{"compound": "ordered Mg0.75Cd0.25Te", "space_group": "P-43m", "system": "boron-for-tellurium substitution, chemically ordered alloy", "method": "DD-RSH-CAM", "shortest B–Cd separation, defect charge -2 [Å]": 2.23, "B displacement from the ideal lattice site, charge state -2 [Å]": 0.07}